| crystal | space group | case | functional | remark | result |
|---|---|---|---|---|---|
| GeSi5(11-20) slab | No. 156 | hydrogen-terminated film, 5.9 Å thick | PW91 | doubtful: it includes the strain energy of another functional's geometry | γ (relative to bulk and molecular H2) 0.041 J m-2 |
| TaB2 (tantalum diboride) | - | (11-20)-cut slab, ca. 9 Å thick, outermost tantalum exchanged for molybdenum | DFT-LDA | - | work function φ 5.72 eV |
| InAlS3 | No. 161 | - | GGA-PBE | - | theoretical band gap Eg 1.39 eV |
| In2GaP3(010) slab | No. 44 | film thickness 12.1 Å | DFT-LDA | - | surface formation energy 0.83 J m-2 |
| ordered PdGe0.5Si0.5 | No. 26 | - | r2SCAN meta-GGA | - | enthalpy of formation -0.45 eV/atom |
| Ti2SnO6 | No. 21 | - | GGA-PBE | - | highest phonon frequency at q = 0 for the cell used in the calculation 936.7 cm^-1 |
| InScO3 | No. 161 | - | GGA-PBEsol | - | a-axis length 5.402 Å; c 14.42 Å; mass density 5.682 g/cm3; average nearest-neighbor distance 2.071 Å; mean bond length at the Sc site for 6-fold coordination 2.123 Å |
| YCu | No. 221 | - | SevenNet-l3i5 (machine-learned potential) | - | cell volume per atom 21.0 Å³ per atom |